We ran DFT-PBEsol on Mg15PbGe8 [#119] and found that its electronic DOS in a window of about ±0.4 eV centered on the Fermi energy is 0.281 states/eV per atom.